With RPBE on rescaled PBEsol geometries, we obtain for the type A step (close-packed edge, {100}-type riser) between (111) terraces of Pt (space group Fm-3m) (no reconstruction, monolayer-high) (remark: the same calculation in r2SCAN+rVV10 missed its lab check) a ratio of step energies (this one's per length to that of the B step (close-packed, with a triangular microfacet)) of 1.63 and a step formation energy per length (extrapolated to an isolated step from terraces 6.4 to 13.6 Å wide) of 86.5 meV/Å.

Calculations on the open ledge with line direction [11-2] on the (111)-oriented surface of NiSi2 (CaF2-type, no reconstruction, step one layer high) with r2SCAN+rVV10 on rescaled PBEsol geometries (remark: this method missed its lab check; not converged with the slab's thickness or the k-mesh) yield a ratio of step energies (this one's per length to that of the B step (close-packed, with a triangular microfacet)) of 1.69.